Relaxed structures from a DFT study of interstitial Ni at the perfect basal screw dislocation in GaN (P63mc)

They can include metastable forms and reference structures, such as a clean host or a free molecule. Learned potentials proposed many of the starting structures, and made any amorphous part.

The defect in the dipole's cell (Ga288N288Ni, charge +1, net moment 1 μB), relaxed in r2SCAN:
577
Lattice="16.6421 -15.5336 1.5917 16.5744 15.5336 -1.592 0 0 12.7345" pbc="T T T"
N 23.262 7.476 -0.691
Ga 10.368 8.07 -0.633
N 12.208 7.44 -0.477
Ga 21.425 8.117 -0.524
N 21.435 10.063 -0.495
Ga 12.219 10.653 -0.486
N 21.409 4.916 -0.43
Ga 12.218 5.49 -0.423
N 17.738 7.464 -0.416
Ga 15.897 8.092 -0.404
N 15.905 10.04 -0.4
Ga 17.741 10.688 -0.397
N 15.9 4.862 -0.328
Ga 17.729 5.518 -0.345
N 17.739 12.636 -0.317
Ga 15.901 13.266 -0.289
N 12.203 2.258 -0.197
N 17.713 2.276 -0.177
Ga 15.878 2.915 -0.171
N 15.916 -0.324 0.11
N 21.48 -0.277 0.128
Ga 17.729 0.33 0.06
Ga 12.24 0.314 0.17
N 3.859 2.281 0.219
N 17.77 -2.905 0.302
Ga 15.926 -2.274 0.285
Ga 29.716 2.896 0.259
N 12.247 -2.921 0.386
Ga 21.485 -2.252 0.4
N 10.431 -0.324 0.374
Ga 10.415 -2.267 0.533
N 25.968 2.394 0.543
Ga 7.607 2.904 0.562
N 7.61 4.854 0.612
N 10.403 -5.497 0.664
Ga 23.314 -4.852 0.662
N 23.325 -2.868 0.655
Ga 26.047 5.488 0.68
N 27.017 -5.508 0.93
Ga 6.702 -4.835 0.941
N 9.432 7.439 0.947
Ga 24.2 8.102 0.887
N 6.693 -2.883 0.968
N 27.006 -0.382 0.982
Ga 24.149 3.024 0.973
N 24.178 4.934 0.972
Ga 9.441 5.484 0.961
Ga 27.021 -2.304 1.052
N 20.496 7.489 1.083
Ga 13.139 8.075 1.121
N 13.146 10.023 1.109
Ga 20.504 10.696 1.113
N 28.857 -2.933 1.212
Ga 4.858 -2.261 1.179
N 9.39 2.246 1.236
N 13.147 4.852 1.19
Ga 20.477 5.553 1.162
N 14.979 7.448 1.187
Ga 18.654 8.111 1.17
N 18.664 10.056 1.186
Ga 14.981 10.674 1.192
Ga 6.646 0.356 1.324
Ni 25.387 0.743 1.279
N 20.451 2.302 1.322
N 18.652 4.884 1.253
Ga 14.979 5.499 1.253
N 14.98 12.624 1.284
Ga 18.662 13.276 1.283
N 4.841 -0.312 1.4
Ga 28.763 0.312 1.431
N 14.968 2.266 1.44
Ga 13.132 2.906 1.385
Ga 18.614 2.94 1.392
N 32.537 -0.319 1.477
Ga 1.148 0.332 1.496
Ga 20.433 0.367 1.623
N 18.655 -0.319 1.671
Ga 14.995 0.318 1.69
N 14.981 -13.266 1.76
Ga 18.677 -12.608 1.771
N 13.176 -0.327 1.777
N 28.76 2.25 1.848
Ga 4.793 2.93 1.848
N 18.693 -10.657 1.926
Ga 15 -10.038 1.948
N 15.009 -2.913 1.895
Ga 13.17 -2.276 1.95
Ga 18.691 -2.273 1.883
N 13.16 -10.688 2.033
Ga 20.53 -10.018 2.005
N 15 -8.086 2.005
Ga 18.692 -7.439 2.011
N 18.701 -5.485 1.992
Ga 15.006 -4.864 1.993
N 20.541 -2.892 1.982
Ga 9.446 0.319 1.956
N 6.589 2.247 2.03
N 20.533 -8.067 2.093
Ga 13.16 -7.453 2.08
N 13.169 -5.504 2.082
Ga 20.54 -4.854 2.059
Ga 26.95 2.91 2.134
N 9.465 -2.902 2.167
Ga 6.66 5.487 2.193
N 9.461 -8.091 2.26
Ga 24.238 -7.452 2.301
N 24.251 -5.487 2.275
Ga 9.473 -4.849 2.267
Ga 24.303 -2.335 2.304
N 26.967 4.86 2.265
N 24.466 -0.426 2.391
N 7.634 -5.481 2.511
Ga 26.107 -4.89 2.527
Ga 7.643 -2.248 2.55
N 23.259 7.483 2.504
N 26.124 -2.944 2.631
N 10.388 4.845 2.591
Ga 23.244 5.546 2.584
Ga 10.375 8.059 2.556
N 23.154 2.355 2.666
N 12.215 7.435 2.706
Ga 21.422 8.121 2.665
N 21.433 10.065 2.69
Ga 12.231 10.648 2.701
N 3.924 -2.89 2.77
Ga 29.786 -2.274 2.829
N 7.691 -0.306 2.762
Ga 10.375 2.901 2.825
N 21.4 4.924 2.756
Ga 12.221 5.487 2.76
Ga 17.732 5.518 2.845
N 17.74 7.464 2.769
Ga 15.898 8.092 2.779
N 15.906 10.04 2.781
Ga 17.741 10.689 2.787
Ga 21.329 3.002 2.885
N 15.903 4.861 2.857
N 17.741 12.637 2.866
Ga 15.904 13.268 2.892
N 29.757 -0.323 2.996
Ga 3.903 0.345 3.039
Ga 22.987 0.493 2.984
N 12.203 2.257 2.987
N 17.724 2.276 3.014
Ga 15.885 2.913 3.017
N 2.08 -0.31 3.058
Ga 31.594 0.32 3.075
N 17.749 -13.255 3.339
N 15.929 -0.321 3.298
N 21.36 -0.322 3.277
Ga 17.748 0.329 3.259
Ga 15.916 -12.62 3.36
Ga 12.24 0.313 3.354
N 3.857 2.28 3.4
Ga 29.73 2.911 3.43
N 15.928 -10.67 3.524
Ga 17.766 -10.025 3.522
N 17.772 -2.902 3.486
Ga 15.928 -2.272 3.469
N 21.459 -10.653 3.597
Ga 12.234 -10.036 3.648
N 17.767 -8.074 3.596
Ga 15.925 -7.446 3.594
N 15.933 -5.495 3.586
Ga 17.77 -4.856 3.574
N 12.246 -2.921 3.569
Ga 21.473 -2.287 3.579
N 10.431 -0.324 3.557
N 12.23 -8.087 3.681
Ga 21.464 -7.444 3.699
N 21.472 -5.486 3.67
Ga 12.242 -4.867 3.678
Ga 10.415 -2.267 3.717
Ga 25.667 0.327 3.739
Ga 7.606 2.901 3.744
Ga 10.392 -7.446 3.837
N 10.401 -5.496 3.847
N 25.928 2.283 3.77
N 7.61 4.85 3.794
N 23.301 -8.091 3.869
Ga 23.314 -4.864 3.855
N 23.308 -2.899 3.857
Ga 26.03 5.51 3.873
N 27.035 -5.527 4.125
Ga 6.701 -4.834 4.125
Ga 9.442 5.476 4.145
N 9.434 7.427 4.132
Ga 24.196 8.112 4.078
N 6.692 -2.882 4.151
Ga 24.145 2.954 4.232
N 24.179 4.888 4.158
Ga 27.079 -2.299 4.278
N 20.498 7.482 4.273
Ga 13.143 8.07 4.305
N 13.155 10.016 4.296
Ga 20.505 10.695 4.299
N 28.895 -2.941 4.403
Ga 4.857 -2.261 4.362
N 9.39 2.245 4.419
N 13.149 4.849 4.374
N 18.658 4.877 4.44
Ga 14.981 5.497 4.437
Ga 20.484 5.543 4.364
N 14.983 7.445 4.371
Ga 18.657 8.108 4.356
N 18.666 10.054 4.369
Ga 14.989 10.67 4.378
Ga 6.645 0.355 4.507
N 20.47 2.289 4.522
N 14.999 12.618 4.473
Ga 18.664 13.275 4.467
N 27.159 -0.377 4.618
N 4.839 -0.311 4.581
N 32.536 -0.315 4.648
Ga 28.907 0.331 4.649
N 14.969 2.265 4.623
Ga 13.133 2.904 4.569
Ga 18.633 2.93 4.588
Ga 1.149 0.332 4.673
N 14.986 -13.265 4.938
Ga 18.675 -12.609 4.95
N 18.689 -0.313 4.874
Ga 14.997 0.317 4.874
Ga 20.499 0.355 4.872
N 13.177 -0.327 4.96
N 28.799 2.273 5.026
Ga 4.791 2.927 5.03
N 18.692 -10.659 5.107
Ga 15.005 -10.032 5.128
N 15.009 -2.913 5.078
Ga 13.17 -2.276 5.133
Ga 18.691 -2.267 5.069
Ga 9.445 0.318 5.14
N 13.167 -10.676 5.211
Ga 20.529 -10.021 5.187
N 15.002 -8.082 5.187
Ga 18.691 -7.44 5.194
N 18.698 -5.487 5.175
Ga 15.006 -4.863 5.176
Ga 20.536 -4.858 5.243
N 20.532 -2.897 5.166
N 6.588 2.247 5.213
N 20.531 -8.071 5.276
Ga 13.162 -7.449 5.262
N 13.169 -5.501 5.265
N 24.563 -0.337 5.333
Ga 26.976 2.925 5.289
N 9.453 -8.077 5.448
N 9.465 -2.901 5.351
Ga 24.319 -2.278 5.448
N 26.976 4.864 5.429
Ga 6.658 5.479 5.375
Ga 24.239 -7.467 5.484
N 24.255 -5.512 5.453
Ga 9.473 -4.848 5.451
N 7.632 -5.474 5.698
Ga 26.102 -4.902 5.704
Ga 7.642 -2.248 5.733
N 23.264 7.466 5.69
Ga 10.375 8.053 5.738
N 26.117 -2.964 5.809
N 10.387 4.842 5.777
Ga 23.259 5.522 5.771
N 7.69 -0.306 5.946
N 23.204 2.259 5.891
N 21.422 4.888 5.943
Ga 12.221 5.483 5.943
N 12.215 7.431 5.889
Ga 21.427 8.114 5.851
N 21.436 10.061 5.874
Ga 12.233 10.638 5.884
N 3.926 -2.89 5.954
Ga 29.81 -2.279 6.023
Ga 10.375 2.899 6.009
N 15.904 4.859 6.041
Ga 17.734 5.512 6.029
N 17.741 7.459 5.953
Ga 15.901 8.087 5.964
N 15.911 10.035 5.967
Ga 17.746 10.685 5.973
Ga 21.397 2.943 6.083
N 17.75 12.633 6.052
Ga 15.916 13.264 6.081
N 2.081 -0.309 6.239
N 29.832 -0.329 6.218
Ga 3.904 0.345 6.221
N 12.203 2.256 6.17
N 17.723 2.273 6.198
Ga 15.887 2.912 6.201
Ga 26.173 0.278 6.289
Ga 31.643 0.323 6.277
Ga 17.75 0.327 6.442
N 17.752 -13.256 6.52
Ga 15.921 -12.618 6.54
N 15.929 -0.322 6.481
N 21.485 -0.317 6.483
Ga 12.24 0.313 6.537
Ga 23.286 0.366 6.509
N 3.858 2.28 6.584
Ga 29.751 2.913 6.618
N 15.93 -10.669 6.705
Ga 17.768 -10.025 6.705
N 17.769 -2.904 6.668
Ga 15.928 -2.273 6.653
Ga 21.479 -2.278 6.75
N 10.431 -0.324 6.741
N 21.457 -10.656 6.78
Ga 12.243 -10.033 6.827
N 17.767 -8.075 6.779
Ga 15.926 -7.445 6.777
N 15.932 -5.495 6.77
N 21.472 -5.492 6.85
Ga 17.769 -4.857 6.757
N 12.247 -2.92 6.753
N 12.233 -8.085 6.864
Ga 21.463 -7.448 6.881
Ga 12.244 -4.866 6.863
Ga 10.415 -2.266 6.901
N 26.023 2.221 6.876
Ga 7.606 2.901 6.929
Ga 10.395 -7.442 7.022
N 10.403 -5.493 7.032
Ga 23.314 -4.866 7.013
N 23.31 -2.905 6.984
N 7.609 4.851 6.98
N 23.298 -8.101 7.05
Ga 26.045 5.505 7.052
N 27.034 -5.534 7.307
Ga 6.7 -4.831 7.311
N 6.692 -2.88 7.336
N 24.21 4.857 7.341
Ga 9.442 5.476 7.33
N 9.432 7.428 7.316
Ga 24.201 8.107 7.258
Ga 27.068 -2.333 7.438
Ga 24.218 2.909 7.384
Ga 4.856 -2.26 7.548
Ga 20.493 5.526 7.537
N 20.5 7.47 7.453
Ga 13.143 8.065 7.488
Ga 18.66 8.102 7.539
N 13.157 10.01 7.478
Ga 20.506 10.693 7.483
N 28.894 -2.95 7.586
N 9.39 2.246 7.604
N 13.147 4.85 7.559
N 18.662 4.872 7.624
Ga 14.98 5.495 7.62
N 14.983 7.443 7.555
N 18.669 10.049 7.555
Ga 14.991 10.664 7.561
N 27.157 -0.401 7.716
Ga 6.644 0.355 7.691
N 20.47 2.275 7.701
N 15.003 12.612 7.655
Ga 18.666 13.274 7.655
N 4.838 -0.311 7.766
N 32.564 -0.32 7.848
Ga 28.93 0.304 7.844
N 14.966 2.264 7.806
Ga 13.132 2.904 7.753
Ga 18.64 2.924 7.766
Ga 1.167 0.333 7.864
N 18.693 -0.318 8.049
Ga 20.511 0.337 8.028
N 15.007 -13.263 8.125
Ga 18.676 -12.609 8.134
N 13.177 -0.327 8.144
Ga 14.998 0.316 8.056
Ga 18.693 -2.271 8.247
N 28.825 2.251 8.208
Ga 4.791 2.929 8.216
N 18.691 -10.659 8.292
Ga 15.011 -10.031 8.313
N 15.011 -2.913 8.263
N 20.532 -2.903 8.34
Ga 13.171 -2.275 8.318
N 24.345 -0.331 8.299
Ga 9.444 0.319 8.323
N 13.173 -10.675 8.394
Ga 20.529 -10.023 8.37
N 15.005 -8.082 8.372
Ga 13.165 -7.45 8.447
Ga 18.69 -7.441 8.377
N 13.171 -5.502 8.45
N 18.696 -5.489 8.357
Ga 15.008 -4.863 8.361
Ga 20.536 -4.861 8.422
N 6.588 2.247 8.398
Ga 27.005 2.906 8.437
N 20.53 -8.073 8.459
N 9.464 -2.9 8.535
N 9.46 -8.082 8.631
N 24.241 -5.523 8.623
Ga 9.473 -4.847 8.635
Ga 24.264 -2.281 8.578
N 26.987 4.847 8.604
Ga 6.659 5.484 8.562
Ga 24.234 -7.475 8.661
N 7.634 -5.478 8.88
Ga 26.081 -4.912 8.871
Ga 7.643 -2.247 8.918
Ga 23.266 5.515 8.936
N 23.266 7.461 8.865
Ga 10.369 8.063 8.921
N 26.069 -2.969 8.95
N 10.386 4.844 8.962
Ga 21.43 8.11 9.029
N 3.928 -2.892 9.14
N 7.689 -0.305 9.129
N 23.201 2.253 9.056
N 21.425 4.886 9.125
Ga 12.218 5.488 9.127
N 12.21 7.438 9.074
N 17.74 7.459 9.136
Ga 15.899 8.087 9.148
N 21.438 10.057 9.057
Ga 12.233 10.628 9.065
Ga 29.817 -2.292 9.205
Ga 26.064 0.296 9.169
Ga 10.374 2.901 9.194
N 15.902 4.859 9.224
Ga 17.732 5.512 9.207
N 15.908 10.035 9.153
Ga 17.744 10.684 9.156
N 17.745 12.633 9.237
Ga 21.396 2.941 9.251
Ga 15.908 13.264 9.269
N 2.086 -0.311 9.433
N 29.85 -0.345 9.403
Ga 3.907 0.346 9.41
N 12.202 2.257 9.354
N 17.719 2.27 9.375
Ga 15.884 2.911 9.381
Ga 31.652 0.321 9.464
Ga 17.754 0.325 9.617
Ga 23.229 0.349 9.638
N 17.759 -13.255 9.708
Ga 15.929 -12.616 9.731
N 15.931 -0.323 9.664
N 21.437 -0.323 9.671
Ga 12.238 0.313 9.72
Ga 15.931 -2.273 9.837
N 3.859 2.281 9.771
Ga 29.747 2.904 9.809
N 15.933 -10.667 9.892
Ga 17.77 -10.024 9.891
Ga 17.772 -4.857 9.941
N 12.247 -2.921 9.937
N 17.776 -2.903 9.854
Ga 21.457 -2.282 9.93
N 10.43 -0.324 9.924
N 21.457 -10.654 9.965
Ga 12.25 -10.037 10.012
N 12.235 -8.089 10.048
N 17.769 -8.073 9.965
Ga 15.928 -7.446 9.963
N 15.935 -5.495 9.955
N 21.459 -5.496 10.036
Ga 12.244 -4.866 10.046
N 25.996 2.197 10.01
Ga 21.458 -7.45 10.066
N 23.281 -2.935 10.136
Ga 10.415 -2.266 10.084
Ga 7.606 2.903 10.114
N 23.298 -8.093 10.239
Ga 10.399 -7.443 10.205
N 10.404 -5.494 10.214
Ga 23.3 -4.886 10.184
N 7.609 4.854 10.164
Ga 26.053 5.5 10.228
Ga 24.203 8.105 10.435
N 27.021 -5.516 10.487
Ga 6.702 -4.833 10.493
N 6.693 -2.882 10.52
Ga 27.063 -2.39 10.538
Ga 24.217 2.942 10.514
N 24.211 4.879 10.514
Ga 9.44 5.482 10.513
N 9.428 7.437 10.499
N 27.135 -0.448 10.595
N 20.498 7.477 10.632
Ga 4.858 -2.26 10.732
N 13.145 4.853 10.742
Ga 20.485 5.536 10.709
N 14.979 7.445 10.738
Ga 13.139 8.07 10.675
Ga 18.657 8.106 10.72
N 13.148 10.016 10.668
N 18.667 10.052 10.738
Ga 14.983 10.669 10.745
Ga 20.505 10.693 10.664
N 28.889 -2.964 10.759
N 9.39 2.247 10.788
N 18.656 4.877 10.804
Ga 14.978 5.497 10.802
N 14.981 12.618 10.838
Ga 18.664 13.274 10.837
Ga 6.646 0.356 10.876
N 20.456 2.284 10.876
Ga 13.13 2.906 10.935
Ga 18.625 2.93 10.942
N 4.841 -0.311 10.952
N 32.553 -0.322 11.043
Ga 28.889 0.291 10.987
N 14.964 2.265 10.988
Ga 1.158 0.332 11.054
N 18.683 -0.316 11.24
Ga 14.992 0.317 11.235
Ga 20.487 0.351 11.203
N 15.007 -13.265 11.312
Ga 18.678 -12.608 11.322
N 24.243 -0.397 11.34
N 13.174 -0.327 11.326
N 15.01 -2.914 11.445
Ga 18.695 -2.27 11.438
N 28.789 2.232 11.385
Ga 4.793 2.93 11.401
N 18.692 -10.658 11.478
Ga 15.01 -10.035 11.499
N 18.702 -5.484 11.544
Ga 15.007 -4.864 11.544
N 20.546 -2.887 11.546
Ga 13.17 -2.276 11.5
Ga 9.446 0.319 11.508
N 13.172 -10.684 11.582
Ga 20.53 -10.021 11.557
N 15.004 -8.085 11.556
N 20.532 -8.07 11.648
Ga 13.163 -7.453 11.633
Ga 18.692 -7.438 11.563
N 13.17 -5.504 11.634
Ga 20.541 -4.851 11.614
N 6.589 2.248 11.582
Ga 26.961 2.863 11.62
N 9.465 -2.901 11.718
Ga 24.204 -2.341 11.738
Ga 6.661 5.489 11.746
N 9.463 -8.085 11.811
N 24.236 -5.493 11.816
Ga 9.474 -4.849 11.818
N 26.975 4.826 11.783
Ga 24.233 -7.456 11.85
Ga 26.055 -0.091 12.04
N 7.635 -5.479 12.061
Ga 26.08 -4.88 12.059
N 26.058 -2.911 12.116
Ga 7.644 -2.248 12.101
N 10.386 4.846 12.144
Ga 23.254 5.537 12.108
N 23.183 2.371 12.177
N 3.926 -2.892 12.322
N 7.691 -0.306 12.313
Ga 29.786 -2.284 12.388
Ga 10.375 2.903 12.377
Ga 21.355 2.986 12.417
N 2.084 -0.311 12.617
N 29.781 -0.338 12.578
Ga 3.905 0.346 12.593
Ga 31.603 0.317 12.645
Ga 23.221 0.503 12.628
N 17.755 -13.255 12.894
Ga 15.922 -12.62 12.92
N 15.93 -10.67 13.079
N 21.46 -10.652 13.15
Ga 17.767 -10.024 13.076
N 17.768 -8.073 13.149
Ga 15.925 -7.447 13.147
N 15.933 -5.496 13.138
Ga 17.77 -4.858 13.125
Ga 12.236 -10.048 13.195
N 12.232 -8.096 13.232
N 21.477 -5.481 13.222
Ga 12.243 -4.867 13.23
Ga 21.465 -7.441 13.251
N 23.302 -8.086 13.423
Ga 10.396 -7.446 13.389
